| Compound | System | Method | Result |
|---|---|---|---|
| transition state for the gas-phase protolysis reaction Ta(CH3)3Cl2 + PH3 → Ta(CH3)3(PH2)Cl + HCl | singlet pathway | ωB97X-D3(BJ) | Ta-Cl distance (breaking bond) 2.87 angstrom; Mayer bond order of the scissile tantalum–chlorine bond 0.36; H-P distance (breaking bond) 1.86 angstrom; Mayer bond order of the scissile hydrogen–phosphorus bond 0.30; length of the developing tantalum–phosphorus bond 2.52 angstrom; Mayer bond order between the bond-forming Ta and P atoms 0.91 |
| the reactant complex of the gas-phase protolysis Ta(CH3)3Cl2 + CH3OH → Ta(CH3O)(CH3)3Cl + HCl | singlet | ωB97X-D3(BJ) | Ta-Cl internuclear distance for the bond broken in going from reactants to products 2.35 angstrom; Ta–Cl Mayer BO (bond cleaved in the reaction) 1.08; H-O internuclear distance for the bond broken in going from reactants to products 0.96 angstrom; H–O Mayer BO (bond cleaved in the reaction) 0.94; Ta–O distance (bond formed in the reaction) 2.47 angstrom; MBO(Ta–O) for the bond formed during the reaction 0.23 |